TiMoPt2Ni2 (space group C2/m); GGA-PBE; calculated band gap: 0.0 eV
Pb3Cd5Te8 (space group Cm, monoclinic); HSE03; calculated band gap: 1.4 eV
AlBiO4 (space group P-421m), on the lattice of AlNbO4; HSE; calculated band gap: 2.5 eV
H2CdGeO4 (space group Pm, monoclinic); HSE06@PBE; calculated band gap: 3.0 eV